DFT results

With transition-state theory on optB88-vdW//r2SCAN+rVV10 (no better than guessing on published processes), we obtain for the initial uptake of MoO2Cl2 after the inhibitor acetylacetone (enol) (100 Pa; a full layer wherever it stays) on bare Ru(0001) versus amorphous HfO2 with 6.7 OH per nm² (precursor at 10 Pa) (remark: r2SCAN+rVV10 missed its lab check on sticking probabilities; first steps on ideal surfaces, not a film's selectivity; one patch of a glass that a learned potential made; this approach missed its lab check on selectivity; uptake on HfO2 is rough; uptake on Ru(0001) may be too high) a lg of the substrate-to-substrate uptake rate ratio, Ru(0001) divided by HfO2, T = 250 °C of 7.4.